{"formula": "Sr2Ru2CP2", "sg": "C2/m, No. 12", "xc": "DFT (r2SCAN)", "nearest neighbours (Ru–C) [Å]": 1.87, "nearest neighbours (Ru–P) [Å]": 2.34, "nearest neighbours (Sr–C) [Å]": 2.81}